{"formula": "TiC", "sg": "Fm-3m", "case": "interstitial V", "xc": "PBEsol on r2SCAN geometries", "remark": "not checked against measurements", "solution energy (against bulk V) [eV]": 6.95}
{"formula": "CuAu-I ordered In₀.₅Ga₀.₅As", "case": "pair made of an arsenic vacancy and a sulfur atom occupying an arsenic lattice site, ordered model with indium and gallium on alternate (001) planes (actual alloy mostly disordered), defect charge 0", "xc": "r²SCAN", "remark": "such values missed their lab check, which had only other elements; one k-point can split like atoms by about 0.3 eV", "initial-state In 3d binding-energy shift from the perfect crystal (one atom 1.1 Å from the defect's centre) [eV]": 0.26, "initial-state In 3d binding-energy shift from the perfect crystal (one atom 2.9 Å from the defect's centre) [eV]": 0.05, "initial-state Ga 2p binding-energy shift from the perfect crystal (one atom 3.8 Å from the defect's centre, the 3rd highest in value of 3 sorts there) [eV]": -0.52, "initial-state Ga 2p binding-energy shift from the perfect crystal (one atom 3.8 Å from the defect's centre, the 2nd highest in value of 3 sorts there) [eV]": 0.22, "initial-state Ga 2p binding-energy shift from the perfect crystal (one atom 3.8 Å from the defect's centre, the highest in value of 3 sorts there) [eV]": 0.49, "initial-state In 3d binding-energy shift from the perfect crystal (one atom 3.8 Å from the defect's centre) [eV]": 0.43}
{"formula": "4H-SiC(000-1), with one F on each top C atom", "case": "etch step (*Si)3CF + HF(g) → (*Si)2CHF + *SiF (HF breaking the C-Si back bond), 0.98 nm² cell", "xc": "r2SCAN+rVV10", "remark": "on the hexagonally stacked one of this polytype's two terraces; other bonds change too", "C-H distance at the transition state (a bond that the reaction forms) [Å]": 1.23, "Si-F distance at the transition state (a bond that the reaction forms) [Å]": 1.76, "H-F distance at the transition state (a bond that the reaction breaks) [Å]": 1.34, "C-Si distance at the transition state (a bond that the reaction breaks) [Å]": 2.16, "lower bound on the transition state's imaginary frequency [cm-1]": 799}
{"formula": "YF3(010) with one added YF3 unit", "case": "reaction Y* + 3 F* + 3 Hhfac(g) → Y(hfac)3(g) + 3 HF(g) at the added Y atom (originally bonded to 6 F), 1.66 nm² cell", "xc": "RPBE//r2SCAN+rVV10", "remark": "r2SCAN+rVV10 missed its lab check on which materials etch", "overall reaction energy per atom removed [eV]": 0.89}
{"formula": "m-HfO₂", "case": "pair made of a sulfur atom occupying an oxygen lattice site and a sulfur atom occupying an oxygen lattice site, charge -1, spin 1/2, on the O site with 3 Hf at a mean 2.08 Å and the O site with 3 Hf at a mean 2.08 Å, about C1 symmetry, nucleus: Hf with 5 O at 2.08 to 2.38 Å and 2 S at 2.41 to 2.45 Å, with the most spin", "xc": "HSE06", "net spin on the atom (in its Voronoi cell) [electrons]": 0.282, "net s spin on the atom (in its PAW sphere) [electrons]": 0.003, "net p spin on the atom (in its PAW sphere) [electrons]": 0.005, "net d spin on the atom (in its PAW sphere) [electrons]": 0.223}
{"formula": "the reaction NiCp2* + O* → Ni(cyclo[CCHCHCHCH])(Cp)* + OH* on Ni(111)", "xc": "harmonic transition-state theory on RPBE//rev-vdW-DF2", "remark": "an adsorbate's ring lies on the surface, and has nearly left its metal", "log10 of the backward rate constant in s⁻¹ (300 °C, per site at unit coverages)": -5.6}
{"formula": "Ge", "sg": "#227", "case": "Ge-site Pt impurity at the 30-degree Shockley partial dislocation, Burgers vector 1/6⟨112⟩, line along ⟨110⟩, glide plane (111), core structure: glide set, with its core atoms paired along the line, one defect per 16.1 Å of line", "xc": "dielectric-dependent r2SCAN hybrid on r2SCAN geometries", "remark": "the same calculation in r2SCAN missed its lab check in Si; an electronic state is unsure", "binding energy to the dislocation (positive if they attract, Fermi level at mid-gap, charge -1 at the core and 0 in the bulk) [eV]": 1.00}
{"formula": "amorphous indium gallium zinc oxide with an atomic ratio of In:Ga:Zn = 3:2:1", "case": "O atom (bonded to 2 In, 1 Ga and 1 Zn; 3.20 Å from the defect) at an O vacancy with one H 3.5 Å away (charge -1; as H on metal; the missing O was bonded to 1 Ga and 3 Zn; the metals nearest to the vacant site are Zn at 1.5 Å, Ga at 1.7 Å, Zn at 2.0 Å, In at 3.3 Å and Ga at 3.5 Å)", "xc": "r²SCAN", "remark": "such values missed their lab check; a learned potential made the glass; metals trap two of the electrons, and in HSE06 such forms are almost never as stable as charge +1", "quadrupole coupling C_Q of ¹⁷O [MHz]": -2.19, "field-gradient asymmetry η": 0.85}
{"formula": "Ba/W co-substituted Pca2₁ ZrO₂ (Ba on 3.12% of cation sites, W on 3.12% of cation sites)", "case": "zero stress, single Zr₃₀BaWO₆₄ SQS, single domain, axis 1 ∥ long axis, axis 3 ∥ P (fluorite reference)", "xc": "r²SCAN", "remark": "not checked against measurements", "piezoelectric constant e33 [C/m²]": -2.28, "piezoelectric constant e31 [C/m²]": -3.73, "piezoelectric constant e32 [C/m²]": -2.30, "piezoelectric constant e15 [C/m²]": -0.48, "piezoelectric constant e24 [C/m²]": 0.78}
{"formula": "h-BN", "sg": "P63/mmc", "case": "B on N's site, at the measured lattice, charge +1, spin 1/2, about C1 symmetry, nucleus: B with 2 N at 1.41 to 1.44 Å and 1 B at 1.83 Å, 1.83 Å from the atom with the most spin", "xc": "DD-PBE0 on HSE06 geometries", "remark": "the state is in doubt", "isotropic ¹¹B hyperfine coupling a [MHz]": 125, "axial ¹¹B hyperfine coupling b (A∥ = a + 2b) [MHz]": 17.2, "quadrupole coupling eQVzz/h of ¹¹B [MHz]": 3.63, "net spin on the atom (in its Voronoi cell) [electrons]": 0.198}
{"formula": "beta-Ga₂O₃", "sg": "#12", "case": "rhodium atom occupying a gallium lattice site, Ga site type: 6 × O at mean 2.00 Å, spin polarization 2 μB at q = +2 and 1 μB at q = +1", "xc": "r²SCAN", "remark": "one charge would lose its carrier to a band; this method missed its lab check", "transition level above valence band (+2/+1) [eV]": -0.07, "transition level below conduction band (+2/+1) [eV]": 3.09}
{"formula": "Si/Pt(111) (single adatom)", "xc": "RPBE", "remark": "not checked against measurements", "adsorption energy from the free atom (negative if bound) [eV]": -5.689}
{"formula": "ordered Sc₀.₁₂₅Al₀.₈₇₅N", "sg": "#8", "case": "potassium atom occupying an aluminum lattice site, ordered alloy, Wyckoff position 2a, coordinated by 4 N at an average distance of 1.91 Å", "xc": "r²SCAN", "Bader charge of the K atom (defect charge -2) [e]": 0.69}
{"formula": "the reaction AlH(N(CH3)2)* → Al(N(CH3)2)* + H* on Al-terminated D023-ZrAl3(110)", "xc": "RPBE//rev-vdW-DF2", "activation barrier from the adsorbed reactant [eV]": 0.68}
{"formula": "chlorine-on-oxygen substitutional defect in In₂O₃ (amorphous)", "case": "site: O, original coordination: 4 In (2.10, 2.18, 2.21, 2.22 Å)", "xc": "r²SCAN", "remark": "a learned potential made the glass; not checked against measurements; one site in one model; includes a lasting rearrangement of the glass", "reaction energy of filling the O vacancy (negative if favourable) (from ½Cl2, charge +2 when empty and +1 when filled, Fermi level at the conduction band minimum) [eV]": -0.92}
{"formula": "GaInO₄Zn", "sg": "#10", "case": "pair made of hydrogen in an interstitial position and a nitrogen atom occupying an oxygen lattice site, ordered-cation cell, O site, neighbours 2 Ga + 2 Zn, d_avg = 2.03 Å, M = 1 μB (q = +1), M = 0 μB (q = 0), metastable at q = +1", "xc": "HISS", "remark": "one charge is never the lowest (negative U); the pair isn't bound at some charges", "mass-weighted displacement ΔQ between the charge states (+1/0) [amu^½ Å]": 4.18, "largest displacement of an atom between the charge states (+1/0) [Å]": 0.42}
{"formula": "O interstitial in amorphous In-Ga-O (In:Ga = 2:1)", "case": "relative to (1/2)O₂ with EF at the CB minimum, site whose relaxed q = 0 state is a peroxy group, bonds in Å: first O to Ga 1.92 and In 2.18, second O to In 2.15 and 2.26", "xc": "r²SCAN", "remark": "a learned potential made the glass; not checked against measurements, and a related check on crystals missed; a single hole may be bound too weakly; one site in one model", "formation energy (charge -1) [eV]": 0.35}
{"formula": "amorphous indium gallium zinc oxide with an atomic ratio of In:Ga:Zn = 4:1:1", "case": "Zn atom (bonded to 4 O at 1.90 to 2.06 Å), melt-quench model no. 5, without defects", "xc": "r²SCAN", "remark": "such values missed their lab check; a learned potential made the glass", "quadrupole coupling C_Q of ⁶⁷Zn [MHz]": -22.4, "field-gradient asymmetry η": 0.55}
{"formula": "uncharged 180° DW in SnS-type PbSnS₂ monolayer (top sublayer Sn/S, bottom sublayer Pb/S)", "case": "two domain walls in 10 unit cells, started at a row with the metal on top", "xc": "LDA", "remark": "not checked against measurements; the walls overlap; the wall may be at a saddle, and functionals differ widely", "wall energy (negative if stripes are preferred) [meV/Å]": 1.61, "peak polar displacement between the walls as a share of the uniform layer's": 0.30}
{"formula": "acetylacetone (enol) adsorbed on hydroxylated MgO(111), with 13.1 bridging OH per nm²", "case": "adsorbed without dissociation, 1.09/nm²", "xc": "RPBE-D3//r2SCAN+rVV10", "remark": "not checked against measurements; at best metastable, as a reacted form is lower in r2SCAN+rVV10", "adsorption energy (negative if bound) [eV]": -0.72}
{"formula": "interstitial oxygen just below the silicon-terminated (101̄2) surface of TaSi₂", "case": "O adlayer at 9.8 at./nm² (10 at./cell), most weakly held atom buried at its energetically preferred site no more than 2.15 Å down, rest of the layer still on the surface", "xc": "rev-vdW-DF2", "largest displacement of a host atom (in the cell, from all its O atoms together) [Å]": 1.34, "strain energy of the host lattice (in the cell, from all its O atoms together) [eV]": 6.18}
{"formula": "reaction HfCp2Cl2* → Hf(cyclo[CCHCHCHCH])CpCl2* + H* on Si-terminated HfSi(210) (axes b < c < a)", "xc": "harmonic transition-state theory on RPBE//rev-vdW-DF2", "remark": "an adsorbate's ring lies on the surface, and has nearly left its metal", "log10 of the backward rate constant in s⁻¹ (300 °C, per site at unit coverages)": 7.0}
{"formula": "amorphous In-Ga-Zn oxide (In:Ga:Zn = 1:1:2)", "case": "O atom (bonded to 2 In and 1 Ga; to 1 In, 1 Ga and 1 Zn without the defect; 3.98 Å from the defect) at an O vacancy (charge +2; the missing O was bonded to 2 In and 2 Zn; nearest metals Zn at 2.3 Å, In at 2.3 Å, In at 2.4 Å, Zn at 2.9 Å and Zn at 3.2 Å)", "xc": "r²SCAN", "remark": "such values missed their lab check; a learned potential made the glass; includes a lasting rearrangement of the glass; the sign means little, as η is near 1", "quadrupole coupling C_Q of ¹⁷O [MHz]": -4.28, "field-gradient asymmetry η": 0.93}
{"formula": "clean a-Al₂O₃ slab", "case": "Zr atom (bonded to 4 Cl, and to 2 O of the surface) of intact adsorbed ZrCl4, areal coverage of 0.90 per square nanometer", "xc": "r2SCAN on r2SCAN+rVV10 geometries", "remark": "one small patch, and a learned potential made the glass; at best metastable, as a reacted form is lower", "Bader charge of Zr (ground state) [e]": 2.46, "Bader charge of Zr (with the core hole, counting its charge) [e]": 2.39, "adsorbate's gain of Bader electrons with the core hole (which overstates the charge transfer)": 0.35}